{"compound": "FeRh2Pt", "space_group": "I-4m2", "method": "vdW-DF-C09", "remark": "doubtful: it includes the strain energy of another functional's geometry", "formation enthalpy [eV atom⁻¹]": -0.08}
{"compound": "ZnMoO4 (zinc molybdenum oxide)", "space_group": "P2/c", "method": "r²SCAN", "formation enthalpy [eV atom⁻¹]": -1.98, "experimental value": "ZnMoO4 (P-1): formation enthalpy -1139.7 kJ/mol"}
{"compound": "Ba2CN2Br2", "space_group": "C2/m", "method": "LDA", "remark": "doubtful: it includes the strain energy of another functional's geometry", "formation enthalpy [eV atom⁻¹]": -1.66}
{"compound": "RbK2I3", "space_group": "Immm", "method": "PBEsol", "formation enthalpy [eV atom⁻¹]": -1.63}
{"compound": "HfZrVTeSe5", "space_group": "P1", "method": "HSE06+D3(BJ)", "remark": "doubtful: it includes the strain energy of another functional's geometry", "formation enthalpy [eV atom⁻¹]": -1.18}
{"compound": "Zr4N5", "space_group": "C2/m", "method": "rMS-RPBEl", "remark": "doubtful: it includes the strain energy of another functional's geometry", "formation enthalpy [eV atom⁻¹]": -1.51}
{"compound": "1T''-vanadium(IV) telluride", "method": "LDA", "remark": "doubtful: it includes the strain energy of another functional's geometry", "formation enthalpy [eV atom⁻¹]": -0.31}
{"compound": "Ca3Tl4Al2", "space_group": "C2/m", "method": "LDA", "formation enthalpy [eV atom⁻¹]": -0.37}
{"compound": "MgYSc4", "space_group": "P4/mmm", "method": "HSE06", "remark": "doubtful: it includes the strain energy of another functional's geometry", "formation enthalpy [eV atom⁻¹]": 0.03}
{"compound": "Sc2SeSTe", "space_group": "Cm", "method": "TM", "remark": "doubtful: it includes the strain energy of another functional's geometry", "formation enthalpy [eV atom⁻¹]": -1.61}
{"compound": "Cr2Hf2C3", "space_group": "C2/m", "method": "PBEsol", "formation enthalpy [eV atom⁻¹]": -0.62}
{"compound": "Hf2PtSe4Te2", "space_group": "Cm", "method": "PET-MAD-S 1.6+D3(BJ) (machine-learned potential)", "formation enthalpy [eV atom⁻¹]": -0.97}
{"compound": "KTlInTiCl6", "space_group": "R3", "method": "PBEsol", "formation enthalpy [eV atom⁻¹]": -1.42}
{"compound": "InSbTe2", "space_group": "R-3m", "method": "r²SCAN", "formation enthalpy [eV atom⁻¹]": -0.20}
{"compound": "Sc4CuTe", "space_group": "P21/m", "method": "r2SCAN+SOC", "remark": "doubtful: it includes the strain energy of another functional's geometry", "formation enthalpy [eV atom⁻¹]": -0.50}
{"compound": "BeHfSi", "space_group": "P63/mmc", "method": "r²SCAN", "formation enthalpy [eV atom⁻¹]": -0.69}